Computed values

r2SCAN run on monoclinic MnCdSe2 (#8), +1.6% (001) biaxial strain finished: average electron effective mass = 0.17 m0
LDA run on monoclinic C2H6O6 (#14) finished: average electron effective mass = 3.69 m0
HSE06 run on ThSF2 (Pmmn) finished: average electron effective mass = 1.49 m0
LDA run on pyrite-type SiN2, uniaxially strained by +2.4% along [001] (remark: doubtful) finished: average electron effective mass = 0.66 m0
PBEsol run on rhombohedral Al7As3Sb4 (#160) finished: average electron effective mass = 0.14 m0
PBEsol run on orthorhombic HgLi2GeS2Se2 (#42) finished: average electron effective mass = 0.17 m0
r2SCAN run on rhombohedral YKCl2Br2 (#160) (remark: doubtful) finished: average electron effective mass = 2.78 m0
PBEsol run on B8 BaO, at a pressure of 16 GPa finished: average electron effective mass = 0.43 m0 [measured: BaO (phase not stated) at ambient pressure: electron mass 0.86 m_e (500 to 700 K, polaron, Hall mobility)]
PBEsol run on tetragonal Sn4MgSe5 (#87) (remark: doubtful: the gap is so narrow that the bands may be inverted) finished: average electron effective mass = 0.16 m0
r2SCAN+D3(BJ) run on triclinic InSeCl7 (#1) (remark: doubtful) finished: average electron effective mass = 4.14 m0
HISS run on triclinic C16H11ClO (#1), uniaxially strained by +0.75% along [010] (remark: doubtful: the cell may not be fully relaxed) finished: average electron effective mass = 5.25 m0
rev-vdW-DF2 run on monoclinic AsFCl2 (#8), at a pressure of 1 GPa finished: average electron effective mass = 0.81 m0